DFT results

crystal	space group	method	remark	compression modulus [GPa]
RuAu3	Pm-3m	BEEF-vdW	-	141
ZnPtY<sub>2</sub>	P4/mmm, #123	MACE-MPA-0 (machine-learned potential)	-	79
SrZn2F6	C2/m	SevenNet-l3i5+D3(BJ) (machine-learned potential)	-	60
PbMgF<sub>6</sub>	Fm-3m, #225	PET-MAD-S 1.6 (machine-learned potential)	-	79
PtK<sub>2</sub>Se<sub>2</sub>	Cmc2<sub>1</sub>, #36	SevenNet-0 (machine-learned potential)	-	25
ZrYN<sub>2</sub>	P4/mmm, #123	PBEsol	-	218
Ge2AsP	I41md	PBEsol	-	80
Cu<sub>2</sub>Nb	Immm, #71	PET-MAD-S 1.6 (machine-learned potential)	doubtful: it relaxed to a cell whose proportions differ from the given one's by over 8%	152
ZnNb2B6	P6/mmm	HSE06	-	266
CrW<sub>3</sub>	Pm-3n, #223	PBEsol	-	310
AlScYN<sub>3</sub>	C2/m, #12	PBEsol	-	195
Al<sub>4</sub>Ti<sub>5</sub>Y	P4/mmm, #123	PET-OMat-S (machine-learned potential)	-	94
Cu<sub>2</sub>AgRu<sub>3</sub>	P4/mmm, #123	PET-OMAD-S (machine-learned potential)	-	211
Al<sub>3</sub>PAsSb	P3m1, #156	PET-OMat-S (machine-learned potential)	-	62
ZnSr<sub>2</sub>	I4/mcm, #140	PET-MAD-S 1.6 (machine-learned potential)	-	14
Cd<sub>3</sub>HgS<sub>2</sub>Te<sub>2</sub>	P3m1, #156	Stillinger-Weber (force field)	-	48
KLiCdS2	P3m1	PET-MAD-S 1.6 (machine-learned potential)	-	37
CdMgLi<sub>2</sub>As<sub>2</sub>	P-4m2, #115	PBEsol	-	51
SnThLi<sub>2</sub>Se<sub>4</sub>	P2/m, #10	PET-OMat-S+D3(BJ) (machine-learned potential)	-	42
ScLaS<sub>2</sub>	R3m, #160	PET-OMat-S (machine-learned potential)	-	84
Ta2VN3	P-62c	PET-OMat-S (machine-learned potential)	-	302
Y<sub>4</sub>SiSeS<sub>2</sub>	P2/m, #10	PET-OMat-S (machine-learned potential)	-	76
CsRbAg2S2	P4mm	PBEsol	-	25
Al<sub>3</sub>Os<sub>4</sub>Si	P4/mmm, #123	PET-OMat-S (machine-learned potential)	-	239
ZrCu2Ga	Fm-3m	HSE06	-	134
Hg<sub>7</sub>S<sub>4</sub>Te<sub>3</sub>	R3m, #160	PET-OMat-S (machine-learned potential)	-	40
MgBa<sub>2</sub>P<sub>2</sub>	Cmc2<sub>1</sub>, #36	PBEsol	-	41
Cu<sub>8</sub>Ni	I4/mmm, #139	PBEsol	-	176
Ga<sub>2</sub>Al<sub>3</sub>P<sub>2</sub>Bi<sub>3</sub>	R3m, #160	PBEsol	-	54
CaAg5	F-43m	PBEsol	-	85
CsNa<sub>2</sub>	P6<sub>3</sub>/mmc, #194	PET-OMAD-S (machine-learned potential)	-	4
Zn2HgO3	R-3m	PBEsol	-	140